| Compound | Space group | System | Method | Remark | Result |
|---|---|---|---|---|---|
| Au3Ag7In2 intermetallic | P3m1 | - | r2SCAN+rVV10 | - | density of electronic states g(E) within roughly 0.4 eV on either side of the Fermi level 0.305 states/eV per atom |
| In2AlN2P | Pm | Si substituting for P (next to 4 In), 1 in 4 | HSE06 | - | substitution energy E_sub 1.88 eV |
| niobium iodide NbI5 | P21/c | selenium at the iodine position (SeI) (site 2 of 5), site fraction 1/20 | LDA | - | substitution energy E_sub 1.49 eV |
| Cu10Sn5Te13I2 | Cm | intermediate pair | r2SCAN | doubtful: the average over energy may be far from the value at the Fermi level itself, and can even change the other way | density of electronic states g(E) within roughly 0.4 eV on either side of the Fermi level 0.168 states/eV per atom |